Calculated properties

## orthorhombic SnAg2K2Te4 (#42)
r2SCAN+rVV10 shifted to the HSE06 gap results
refractive index in the long-wavelength limit: 2.86
ion-clamped dielectric constant: 8.18
RI at 589 nm: 3.87
long-wavelength Δn: 0.417
double refraction for 589 nm light: 1.468
direct absorption edge (α = 1 μm⁻¹): 1.60 eV

## orthorhombic Ga2BaO3S (#44)
r2SCAN shifted to the HSE06 gap results
refractive index in the long-wavelength limit: 1.92
ion-clamped dielectric constant: 3.70
RI at 589 nm: 1.97
long-wavelength Δn: 0.043
double refraction for 589 nm light: 0.049
ν_d: 31

## RbLiPb2Cl6 (R3)
r2SCAN shifted to the HSE06 gap with spin–orbit coupling results
refractive index in the long-wavelength limit: 1.93
ion-clamped dielectric constant: 3.74
RI at 589 nm: 2.02
long-wavelength Δn: 0.011
double refraction for 589 nm light: 0.010
ν_d: 13

## rhombohedral PuK2CsCl6 (#146)
r2SCAN+rVV10 shifted to the HSE06 gap results
refractive index in the long-wavelength limit: 1.55
ion-clamped dielectric constant: 2.39
RI at 589 nm: 1.56
long-wavelength Δn: 0.005
double refraction for 589 nm light: 0.006
ν_d: 57

## Na6PdCl8 (Fm-3m)
r2SCAN shifted to the HSE06 gap results
refractive index in the long-wavelength limit: 1.67
ion-clamped dielectric constant: 2.79
RI at 589 nm: 1.71
direct absorption edge (α = 1 μm⁻¹): 2.71 eV
computed onset energy in excess of the band gap E_g: 0.12 eV
direct absorption edge (α = 10 μm⁻¹): 2.87 eV

## K3Nb2S11 (C2/c)
r2SCAN+rVV10 shifted to the HSE06 gap results
refractive index in the long-wavelength limit: 2.33
ion-clamped dielectric constant: 5.43
RI at 589 nm: 2.56
long-wavelength Δn: 0.107
double refraction for 589 nm light: 0.207
direct absorption edge (α = 1 μm⁻¹): 2.35 eV

## orthorhombic LiCO2Br (#59)
r2SCAN+rVV10 shifted to the HSE06 gap results
refractive index in the long-wavelength limit: 1.64
ion-clamped dielectric constant: 2.70
RI at 589 nm: 1.66
long-wavelength Δn: 0.229
double refraction for 589 nm light: 0.238
ν_d: 43

## In2GaBr3 (Immm)
r2SCAN+rVV10 shifted to the HSE06 gap results
refractive index in the long-wavelength limit: 2.50
ion-clamped dielectric constant: 6.25
RI at 589 nm: 2.80
long-wavelength Δn: 0.022
double refraction for 589 nm light: 0.063
direct absorption edge (α = 1 μm⁻¹): 1.68 eV

## monoclinic C15H20O2 (#9)
r2SCAN+rVV10 shifted to the HSE06 gap results
refractive index in the long-wavelength limit: 1.64
ion-clamped dielectric constant: 2.70
RI at 589 nm: 1.67
long-wavelength Δn: 0.123
double refraction for 589 nm light: 0.139
ν_d: 35

## triclinic C9H10N4O3 (#2)
r2SCAN+rVV10 shifted to the HSE06 gap results
refractive index in the long-wavelength limit: 1.80
ion-clamped dielectric constant: 3.24
RI at 589 nm: 1.86
long-wavelength Δn: 0.332
double refraction for 589 nm light: 0.404
ν_d: 17

## monoclinic TlK2Rb3F6 (#12)
r2SCAN shifted to the HSE06 gap results
refractive index in the long-wavelength limit: 1.54
ion-clamped dielectric constant: 2.37
RI at 589 nm: 1.56
long-wavelength Δn: 0.009
double refraction for 589 nm light: 0.012
ν_d: 42

## monoclinic SrSb2F10 (#9)
r2SCAN+rVV10 shifted to the HSE06 gap results
refractive index in the long-wavelength limit: 1.55
ion-clamped dielectric constant: 2.41
RI at 589 nm: 1.57
long-wavelength Δn: 0.030
double refraction for 589 nm light: 0.034
ν_d: 48

## monoclinic Cu2Ge3O8 (#12)
r2SCAN shifted to the HSE06 gap results
refractive index in the long-wavelength limit: 1.91
ion-clamped dielectric constant: 3.64
RI at 589 nm: 1.94
long-wavelength Δn: 0.137
double refraction for 589 nm light: 0.160
ν_d: 34

## orthorhombic TiZrCuO5 (#19)
r2SCAN shifted to the HSE06 gap results
refractive index in the long-wavelength limit: 2.15
ion-clamped dielectric constant: 4.60
RI at 589 nm: 2.20
long-wavelength Δn: 0.117
double refraction for 589 nm light: 0.138
ν_d: 27

## SrCrSn2F8 (Pmmm)
r2SCAN+U shifted to the HSE06 gap results
refractive index in the long-wavelength limit: 1.71
ion-clamped dielectric constant: 2.93
RI at 589 nm: 1.74
long-wavelength Δn: 0.011
double refraction for 589 nm light: 0.019
ν_d: 30

## monoclinic SbTeAt (#12)
r2SCAN shifted to the HSE06 gap with spin–orbit coupling results
refractive index in the long-wavelength limit: 4.30
ion-clamped dielectric constant: 18.5
RI at 589 nm: 4.27
long-wavelength Δn: 1.344
double refraction for 589 nm light: 1.074
direct absorption edge (α = 1 μm⁻¹): 0.54 eV

## monoclinic SrSnAs2O8 (#12)
r2SCAN shifted to the HSE06 gap results
refractive index in the long-wavelength limit: 1.73
ion-clamped dielectric constant: 3.00
RI at 589 nm: 1.76
long-wavelength Δn: 0.060
double refraction for 589 nm light: 0.062
ν_d: 48

## Ba2CePaS6 (P21/c)
r2SCAN+rVV10 shifted to the HSE06 gap results
refractive index in the long-wavelength limit: 2.16
ion-clamped dielectric constant: 4.65
RI at 589 nm: 2.22
long-wavelength Δn: 0.012
double refraction for 589 nm light: 0.013
ν_d: 23

## T′-phase lanthanum copper oxide
r2SCAN shifted to the HSE06 gap results
refractive index in the long-wavelength limit: 2.28
ion-clamped dielectric constant: 5.18
RI at 589 nm: 2.48
long-wavelength Δn: 0.421
double refraction for 589 nm light: 0.660
direct absorption edge (α = 1 μm⁻¹): 2.91 eV
experiment: La2CuO4 (Cmce): electronic permittivity = 5

## monoclinic LuKGeS3 (#11)
r2SCAN+rVV10 shifted to the HSE06 gap results
refractive index in the long-wavelength limit: 2.50
ion-clamped dielectric constant: 6.23
RI at 589 nm: 2.79
long-wavelength Δn: 0.466
double refraction for 589 nm light: 0.919
direct absorption edge (α = 1 μm⁻¹): 1.88 eV

## Mg2Ni3O8 (C2/m)
r2SCAN+U shifted to the HSE06 gap results
refractive index in the long-wavelength limit: 2.63
ion-clamped dielectric constant: 6.92
RI at 589 nm: 2.92
long-wavelength Δn: 0.189
double refraction for 589 nm light: 0.261
direct absorption edge (α = 1 μm⁻¹): 2.78 eV

## cubic SnCo4S8 (#216)
r2SCAN shifted to the HSE06 gap results
refractive index in the long-wavelength limit: 3.52
ion-clamped dielectric constant: 12.4
RI at 589 nm: 4.03
direct absorption edge (α = 1 μm⁻¹): 1.45 eV
computed onset energy in excess of the band gap E_g: 0.02 eV
direct absorption edge (α = 10 μm⁻¹): 1.66 eV

## cubic Ba2TlSbO6 (#225)
r2SCAN shifted to the HSE06 gap results
refractive index in the long-wavelength limit: 2.16
ion-clamped dielectric constant: 4.66
RI at 589 nm: 2.28
direct absorption edge (α = 1 μm⁻¹): 1.71 eV
computed onset energy in excess of the band gap E_g: 0.60 eV
direct absorption edge (α = 10 μm⁻¹): 3.80 eV

## Li2TlYBr6 (R3)
r2SCAN+rVV10 shifted to the HSE06 gap results
refractive index in the long-wavelength limit: 1.93
ion-clamped dielectric constant: 3.72
RI at 589 nm: 1.98
long-wavelength Δn: 0.026
double refraction for 589 nm light: 0.028
ν_d: 24

## orthorhombic MoZnBa2N4 (#59)
r2SCAN shifted to the HSE06 gap results
refractive index in the long-wavelength limit: 2.48
ion-clamped dielectric constant: 6.13
RI at 589 nm: 2.69
long-wavelength Δn: 0.129
double refraction for 589 nm light: 0.351
direct absorption edge (α = 1 μm⁻¹): 2.16 eV

## trigonal ZnGd6Si2S14 (#143)
r2SCAN shifted to the HSE06 gap results
refractive index in the long-wavelength limit: 2.55
ion-clamped dielectric constant: 6.51
RI at 589 nm: 2.70
long-wavelength Δn: 0.009
double refraction for 589 nm light: 0.013
ν_d: 13

## Ag2SnTeSe2 (Cmc21)
r2SCAN+rVV10 shifted to the HSE06 gap results
refractive index in the long-wavelength limit: 3.11
ion-clamped dielectric constant: 9.66
RI at 589 nm: 3.05
long-wavelength Δn: 0.097
double refraction for 589 nm light: 0.406
direct absorption edge (α = 1 μm⁻¹): 0.77 eV

## monoclinic AcPO4 (#14)
r2SCAN shifted to the HSE06 gap results
refractive index in the long-wavelength limit: 1.75
ion-clamped dielectric constant: 3.06
RI at 589 nm: 1.77
long-wavelength Δn: 0.033
double refraction for 589 nm light: 0.034
ν_d: 74

## AST-type silicon(IV) oxide (#225)
r2SCAN shifted to the HSE06 gap results
refractive index in the long-wavelength limit: 1.34
ion-clamped dielectric constant: 1.80
RI at 589 nm: 1.35
ν_d: 85
direct absorption edge (α = 1 μm⁻¹): 9.14 eV
computed onset energy in excess of the band gap E_g: 1.86 eV
experiment: SiO2 (α-cristobalite): refractive index = 1.484 (single value); SiO2 (α-quartz, P3121): electronic permittivity = 2.4

## monoclinic Yb(CH3ON)2(HCO2)3 (#5)
r2SCAN shifted to the HSE06 gap results
refractive index in the long-wavelength limit: 1.55
ion-clamped dielectric constant: 2.41
RI at 589 nm: 1.57
long-wavelength Δn: 0.031
double refraction for 589 nm light: 0.030
ν_d: 63

## FrTl4F5 (C2/m)
r2SCAN shifted to the HSE06 gap results
refractive index in the long-wavelength limit: 1.92
ion-clamped dielectric constant: 3.70
RI at 589 nm: 1.99
long-wavelength Δn: 0.005
double refraction for 589 nm light: 0.006
ν_d: 19

## orthorhombic VBeCsSe3 (#63)
r2SCAN+rVV10 shifted to the HSE06 gap results
refractive index in the long-wavelength limit: 2.62
ion-clamped dielectric constant: 6.85
RI at 589 nm: 2.38
long-wavelength Δn: 0.619
double refraction for 589 nm light: 0.676
direct absorption edge (α = 1 μm⁻¹): 1.35 eV